{"formula": "a-In–Ga–Zn–O with cation ratio In:Ga:Zn = 4:1:1", "case": "O atom (bonded to 3 In; 3.66 Å from the defect) at an O vacancy (charge +2; the missing O was bonded to 4 In; nearest metals In at 2.2 Å, In at 2.2 Å, In at 2.7 Å, In at 3.4 Å and In at 3.7 Å)", "xc": "DFT-r2SCAN", "remark": "such values missed their lab check; a learned potential made the glass; includes a lasting rearrangement of the glass", "C_Q(¹⁷O) [MHz]": 4.36, "asymmetry parameter of the nuclear quadrupole interaction": 0.49}
{"formula": "amorphous In-Ga oxide (In:Ga = 1:5)", "case": "O atom (bonded to 1 In and 2 Ga; 2.74 Å from the defect) at an O vacancy (charge +2; the missing O was bonded to 1 In and 3 Ga; nearest metals In at 2.0 Å, Ga at 2.2 Å, Ga at 2.4 Å, Ga at 2.8 Å and Ga at 3.3 Å)", "xc": "LAK on r²SCAN geometries", "remark": "such values missed their lab check; a learned potential made the glass; includes a lasting rearrangement of the glass", "C_Q(¹⁷O) [MHz]": 4.81}